DFT results

At the PBE+D3(BJ) level, ZrPtS2Se2 (No. 10) shows a lowest ω_opt(Γ) (< 0 if imaginary) of -124.2 1/cm.